Computed values

Compound; Space group; Case; Theory; Remark; Surface energy per unit area [J/m^2]
(110) AcWN₃ surface; P4mm; -; r²SCAN; -; 1.50
Na2Sr4(O2)5; C2/c; (100) surface; r²SCAN; -; 0.35
(0001) Zr₃Pb₂C₂ surface; R3̄m; -; r²SCAN; -; 0.22
(110) ordered CuSe₀.₅S₀.₅ surface; P4̄m2; -; r²SCAN; -; 0.51
LiGaSe2; P41212; (001) surface; r2SCAN+rVV10; -; 0.50
BaSrHf2O6; P4/mmm; (110) surface; r²SCAN; -; 1.44
AlTaO4; I41md; (110) surface; r²SCAN; -; 1.32
(311̄) Mg₂As₂O₇ surface; C2; -; r²SCAN; may be polar; 1.03